First-principles data

formula	symmetry	case	functional	remark	result	experimental value
Ba2Hf2P3Cl3	No. 187	biaxially strained by -4.5% in the (0001) plane	PET-OMAD-S (machine-learned potential)	-	elastic strain energy 23.24 meV per atom; average in-plane stress (tensile positive) -4.029 GPa	-
CaCdMg10	No. 191	-	PET-OMAD-S (machine-learned potential)	without LO-TO splitting	highest Γ-point phonon frequency 354 cm⁻¹	-
AgI	Fm-3m	-	PET-MAD-S 1.6 (machine-learned potential)	-	formation energy per atom -0.37 eV per atom	AgI (phase not stated): formation enthalpy = -61.84 kJ/mol (298 K)
Al2PAs	No. 160	-	PET-OMat-S+D3(BJ) (machine-learned potential)	-	average volume per atom 21.5 Å3/atom	-
Ru3Pt	No. 221	-	DFT (PBEsol)	-	crystallographic density Dx 15.10 g/cm^3; average nearest-neighbor distance 2.686 angstrom; a-axis length 3.799 angstrom; ⟨d⟩ from the Ru site to its 12 NNs 2.686 angstrom	-
molybdenum(IV) telluride	-	two-dimensional crystal	PET-OMAD-S (machine-learned potential)	-	average in-plane Young's modulus Y2D 88.79 N/m	-
Ge3SeTe2	C2/m	at 3 GPa	HSE03	-	theoretical Eg^dir 0.236 eV	-
RuNiAl2	No. 123	applied [100]–[001] shear of +1.5%	MACE-MPA-0 (machine-learned potential)	-	wavenumber of the lowest-lying optical phonon at the Brillouin zone centre (negative if imaginary) 150.6 cm⁻¹	-
KLaTi2O6	No. 123	-	DFT (PBE)	-	theoretical Eg^dir 2.036 eV	-
InGa5N6	R3	+1.6% biaxial strain in the (11-20) plane	DFT (PBE)	-	conduction-band effective mass 0.11 mₑ	-
Hf2SnSiO8	No. 119	-	DFT (LDA)	doubtful: it includes the strain energy of another functional's geometry	formation energy per atom -3.06 eV per atom	-
TiMo3S4Se4	No. 25	biaxially strained by +3% in the (010) plane	r2SCAN+rVV10	-	average volume per atom 20.5 Å3/atom	-
RuRhAg2	No. 123	-	DFT (PBEsol)	-	crystallographic density Dx 11.46 g/cm^3; average nearest-neighbor distance 2.686 angstrom; a-axis length 4.758 angstrom; lattice parameter c 2.686 angstrom; ⟨d⟩ from the Ag site to its 8 NNs 2.720 angstrom	-
HfZrTi2Si4	Pm	-	SevenNet-0 (machine-learned potential)	without LO-TO splitting	highest Γ-point phonon frequency 380 cm⁻¹	-
CsNaSe	No. 129	-	DFT (PBEsol)	-	theoretical band gap 2.11 eV	-
Ga2SeS	No. 187	-	MACE-MPA-0+D3(BJ) (machine-learned potential)	-	average volume per atom 23.6 Å3/atom	-